| formula | symmetry | case | functional | remark | result |
|---|---|---|---|---|---|
| amorphous mixed oxide of indium, gallium and zinc in the atomic proportions 1:3:2 | - | O atom (neighbours Ga at 1.84 Å (which has 3 O), Zn at 1.94 Å (4 O), In at 2.07 Å (5 O); 2.95 Å from the defect) at an O vacancy holding one H (charge 0; as H on metal; the missing O was bonded to 3 Ga; nearest metals Ga at 1.8 Å, Ga at 1.8 Å, Ga at 2.0 Å, Ga at 3.5 Å and Zn at 3.5 Å) | LAK on r²SCAN geometries | a learned potential made the glass; it may ionize in a larger cell; this form is never the stable one in HSE06 | net s spin on the atom (in its PAW sphere) 0.006 electrons; net p spin on the atom (in its PAW sphere) 0.045 electrons |
| porous organosilicate glass (SiCOH) with two methyl groups to three Si (modelled as Si27C18O45H54) | - | reaction Si-CH3 + H2 → Si-H + CH4 of one molecule with one Si-CH3 bond, at one 1.84 Å bond picked for a low transition state, with the attacked Si bonded to 3 O and 1 C, and the leaving C to 3 H and 1 Si at angles of 109°, 111° and 112° to the bond, at the transition state | r²SCAN+rVV10 | the glass is a bond-switching model; other bonds change too | Bader charge of the attacked Si 3.19 e; Bader charge of the leaving C -0.52 e; Bader charge of the molecule's attacking H -0.52 e; Bader charge of the transferred H 0.12 e |
| CH3CH2CH2CH adsorbed on Si-terminated TiSi(210) (axes b < c < a) | - | - | RPBE//rev-vdW-DF2 | the same calculation in rev-vdW-DF2 missed its lab check | formation energy (against CH4(g) and H2(g)) 3.51 eV |
| bare Ru(0001) | - | reaction Ru(EtCp)2 → C14H17Ru* + H* (by C-H scission; Ru(EtCp)2 = bis(ethylcyclopentadienyl)ruthenium) at a full inhibitor layer of benzotriazole (bound by benzotriazole → C6H5N3*; 1.9 per nm²), 1.57 nm² cell, gas at 10 Pa | transition-state theory on optB88-vdW//r²SCAN+rVV10 | not checked against measurements; with estimated vibrations | Arrhenius activation energy of the reaction from the adsorbed state (250 °C) 0.38 eV; log10 of the rate constant of the reaction from the adsorbed state in s⁻¹ (250 °C) 9.1; log10 of the reverse rate constant in s⁻¹ (250 °C) 9.4; log10 of the reaction probability per collision (250 °C) 0.0 |
| gaseous ZrMe(OMe) | - | name: methoxo(methyl)zirconium | ωB97M-V//ωB97X-D3(BJ) | - | Zr 5s share of the extra electron's orbital in the relaxed anion 63 %; Zr 4d share of the extra electron's orbital in the relaxed anion 24 %; share of the extra electron's orbital in the relaxed anion that lies outside the free atoms' occupied shells 11 %; root-mean-square radius of the extra electron's orbital in the relaxed anion 2.7 Å |
| hydroxylated monoclinic HfO2(-111), with 2.3 terminal OH and 2.3 bridging OH per nm² | - | Hf atom (bonded to 4 Br, and to 2 O of the surface) of intact adsorbed HfBr4, coverage 0.76 per nm² | r²SCAN ΔSCF on r²SCAN+rVV10 geometries | its lab check passed, but had no case like this; its calibration, in a metal, may not carry over; at best metastable, as a reacted form is lower; a bond of the surface opens; less sure for a transition metal in a compound | core-level Hf 4f7/2 binding energy (from the vacuum level of the adsorbate-free surface, calibrated to one measured line) 22.10 eV |
| gaseous NiF3 | - | name: nickel trifluoride | ωB97X-D3(BJ) | - | shortest Ni-F distance (center to ligand) 1.713 Å; longest Ni-F distance (center to ligand) 1.723 Å; smallest F-Ni-F angle 116 degrees; largest F-Ni-F angle 122 degrees |
| aluminum replacing one silicon atom in the topmost atomic plane of the cobalt/silicon-terminated (100) surface of CoSi | - | - | r²SCAN+rVV10 on rescaled rev-vdW-DF2 geometries | the same calculation in rev-vdW-DF2 missed its lab check on pure metals; the slab may have a lower magnetic state | segregation energy (from the like site 4.4 Å deep, negative if this site is favored) 0.17 eV |
| gas-phase reaction Al(EtCp)(CH3)2 → AlH(CH3)2 + cyclo[C(CHCH3)CHCHCHCH] | - | - | transition-state theory on r²SCAN-D4//PBE0-D3(BJ) with Lindemann falloff | the same calculation in ωB97M-V missed its lab check on main-group rates; the saddle lies below the separated products; a bond opens before this saddle, over an unknown barrier | log10 of an upper bound on the rate constant in s⁻¹ (300 °C, in 100 Pa of N2) -0.8 |
| amorphous In-Ga-Zn oxide (In:Ga:Zn = 3:1:1) | - | O atom (bonded to 3 In and 1 Ga; 3.61 Å from the defect) at an O vacancy holding one H (charge -1; as H on metal; the missing O was bonded to 3 In; nearest metals In at 1.8 Å, In at 1.9 Å, In at 2.1 Å, Ga at 3.5 Å and In at 3.7 Å) | HSE06 on r²SCAN geometries | such values missed their lab check; a learned potential made the glass; it may ionize in a larger cell; metals trap two of the electrons, and in HSE06 such forms are almost never as stable as charge +1 | quadrupole coupling C_Q of ¹⁷O 1.95 MHz |
| Pca2₁ Hf₀.₅Zr₀.₅O₂ with 12.5% Sb on cation sites, compensated by vacancies on 3.12% of O sites | - | mechanically free, single Hf₁₄Zr₁₄Sb₄O₆₂ SQS, monodomain, long axis as 1, polarization as 3, sign of P taken from the fluorite reference | DFT-LDA | not checked against measurements; functionals disagree widely | piezoelectric constant d33,f of a clamped film (along c) -4.92 pm/V |
| surface-fluorinated monoclinic ZrO₂(1̄11) (F coverage: 18.0 atoms/nm²) | - | reaction Zr* + 4 F* + CH4(g) → Zr vacancy + ZrF3(CH3)(g) + HF(g) at a top Zr atom (originally bonded to already come out onto the surface, 6.4 Å from its site, and has 6 F), rebuilt surface structure, A_cell = 1.33 nm² | RPBE//r²SCAN+rVV10 | r2SCAN+rVV10 missed its lab check on which materials etch; the surface has many rebuilt forms, and lower ones may exist; the surface is metastable, as it has a lower form | overall reaction energy per atom removed 3.22 eV |
| α-quartz SiO2 | P3221 | Se on O's site, charge +1, spin 1/2, about C1 symmetry, nucleus: O with 2 Si at 1.62 Å, 2.88 Å from the atom with the most spin | r²SCAN on HSE06 geometries | in a test radical the isotropic part was over 25% off the all-electron value | isotropic ¹⁷O hyperfine coupling a -13.7 MHz; axial ¹⁷O hyperfine coupling b (A∥ = a + 2b) -4.87 MHz |
| reaction Mo((CH3)3CN)2(N(CH3)2)2* → Mo((CH3)3CN)(N(CH3)2)2* + (CH3)3CN* on Mo(110) | - | - | RPBE//rev-vdW-DF2 | - | activation barrier from the adsorbed reactant 0.21 eV; energy of the transition state relative to the gas-phase reactant -0.22 eV |
| bare Cu2O(111) | - | ordered monolayer of the thiol C10H5F17S (R-SH → RS* + H*, R = 1H,1H,2H,2H-perfluorodecyl, H* on a surface anion), 1.61 molecules per nm², 1 per cell | rev-vdW-DF2 | this kind of calculation missed its lab check; a non-stoichiometric surface may be more stable; includes a rearrangement of the surface | monolayer thickness (from the uncoated surface's top atom to the molecules', not counting H) 7.3 Å |
| gaseous CF2Br2 | - | name: dibromodifluoromethane | ωB97M-V//ωB97X-D3(BJ) | - | change in the cation's energy on relaxing from the neutral's geometry -0.44 eV |